Crystal  Symmetry  System  Theory  Remark  Result
Σ53 (720)[001] symmetric tilt grain boundary in fcc Al  -  -  r²SCAN  not checked against measurements  work of separation relative to the crystal's relaxed free surfaces 1.62 J m-2; single-crystal cleavage work parallel to the boundary planes 2.31 J m-2
monoclinic IGZO  P2/m  H-vacancy pair (H_{i}–V_{O}), with its cations ordered, on the O site with 1 Ga + 3 In neighbours at a mean 2.15 Å, net spin 0 μB at charge +3 and 1 μB at charge +2, in a metastable form at charge +2  HISS  one charge is never the lowest (negative U); the pair isn't bound at some charges; an unsure charge correction; such barriers missed their lab check, and real ones can be far lower  classical hole trapping barrier from configuration-coordinate potential energy curves, defect charge +2 before capture 1.15 eV
cubic boron nitride  F-43m  (110) APB, after sliding sideways from the ideal structure, under 2% tensile biaxial strain in the plane  LDA on r2SCAN geometries  not checked against measurements  fault energy per unit area 5656 mJ/m²
amorphous InGaZnO_x (In/Ga/Zn molar ratio 5/1/6)  -  O atom (neighbours Zn at 1.98 Å (which has 4 O), Zn at 2.00 Å (4 O), In at 2.14 Å (4 O), In at 2.23 Å (6 O); 3.18 Å from the defect) at an O vacancy (charge +1; the missing O was bonded to 2 In and 2 Zn; nearest metals In at 1.7 Å, In at 2.1 Å, Zn at 2.4 Å, Zn at 2.7 Å and Zn at 2.9 Å)  HSE06 on r2SCAN geometries  not checked against measurements; a learned potential made the glass; it may ionize in a larger cell; this form is never the stable one in HSE06  isotropic component of the ¹⁷O hyperfine tensor -49.9 MHz; smallest-magnitude principal value of the ¹⁷O hyperfine tensor -37.6 MHz; intermediate-magnitude ¹⁷O A-tensor principal component -37.8 MHz; ¹⁷O HFC tensor principal value of greatest magnitude -74.5 MHz
gaseous La(vinyl)Cl2  -  name: dichloro(vinyl)lanthanum  PBE0-D3(BJ)//ωB97X-D3(BJ)  not checked against measurements  ionisation energy (vertical) 9.32 eV; adiabatic IE with rearrangement upon ionization 8.16 eV; vertical electron affinity 0.98 eV; adiabatic electron affinity (AEA) 1.09 eV; anion vertical electron detachment energy (VEDE) 1.26 eV
tetragonal zirconium dioxide  -  Cr at an interstitial site (Cr_{i})  HSE06  a lower state may be missing; a further charge may be stable; this method missed its lab check  highest stable charge q 5 e; minimum stable charge state 0.00 e
amorphous In-Zn oxide (In:Zn = 1:2)  -  O atom (bonded to 1 In and 2 Zn; to 2 In and 2 Zn without the defect; 1.59 Å from the defect) at interstitial H (charge -1; as a hydroxyl; nearest metals In at 2.6 Å, Zn at 2.7 Å, In at 2.8 Å, Zn at 2.8 Å and Zn at 2.9 Å)  LAK on r2SCAN geometries  such values missed their lab check; a learned potential made the glass; metals trap two of the electrons, and in HSE06 such forms are almost never as stable as charge +1; includes a lasting rearrangement of the glass  ¹⁷O quadrupole coupling C_Q (eQV_zz/h) -2.58 MHz
gas-phase dissociation Hf(SH)⁻ (rearranged) → Hf + SH⁻  -  -  ωB97M-V//ωB97X-D3(BJ)  not checked against measurements; an atom's spin-orbit lowering may be too small  energy of dissociation at 0 K 4.16 eV
Σ31 (651)[-111] symmetric tilt grain boundary in fcc Cu  -  -  PBEsol + Landauer transport  the same calculation in r2SCAN missed its lab check  RA product 0.0928 fΩ m²; electron reflection coefficient R (mean) 9.78 %; G/A (Landauer) 1.053 ×10¹⁵ S/m²
the gas-phase ion-pair formation e⁻ + BMe2(AsH3) → BMe2⁻ + AsH3⁺ + e⁻  -  -  B2GP-PLYP-D3(BJ)//ωB97X-D3(BJ)  not checked against measurements; the neutral has a lower form  0 K thermochemical limit for the reaction 10.16 eV
oxygen vacancy (V_O) in amorphous indium gallium zinc oxide with In:Ga:Zn = 3:2:1  -  174-atom sample no. 8  HSE06 + transition-state theory with r2SCAN prefactors  a learned potential made the glass; not checked against measurements  defect diffusivity at 100 °C in charge state +2, as log10(D in cm²/s) -20.6; defect diffusivity at 200 °C in charge state +2, as log10(D in cm²/s) -16.6; defect diffusivity at 300 °C in charge state +2, as log10(D in cm²/s) -14.0; defect diffusivity at 400 °C in charge state +2, as log10(D in cm²/s) -12.2
amorphous In-Ga mixed oxide with a molar In-to-Ga ratio of 1:1  -  In atom (neighbours O at 2.03, 2.06, 2.15, 2.17 and 2.21 Å; nearest metal Ga at 3.17 Å), defect-free, quenched sample 1  r2SCAN ΔSCF  not checked against measurements; a learned potential made the glass  indium 3d core-level binding energy minus its mean value in the film without defects -0.11 eV